Simulation summary

IrSi (iridium monosilicide) [Pnma], Mn impurity, element-rich limits at μ$_i$ = μ$_i$(pure element) or where a vacancy formation energy reaches zero, other compounds neglected / optB86b-vdW on r²SCAN geometries (remark: the same calculation in r2SCAN missed its lab check) / Q (V_Ir mechanism, equilibrium, Ir-rich, from the most stable site): 4.23 eV / equilibrium activation energy Q for diffusion via Ir vacancies in the Si-rich limit, measured from its lowest-energy site: 2.93 eV
IrO2 [P42/mnm], dissolved Pt, rich limits set by the pure elements or spontaneous vacancies, ignoring other compounds / r2SCAN (remark: this method missed its lab check; this route is in doubt) / Q (V_Ir mechanism, equilibrium, Ir-rich, from the most stable site): 8.70 eV / equilibrium activation energy Q for diffusion via Ir vacancies in the O-rich limit, measured from its lowest-energy site: 5.84 eV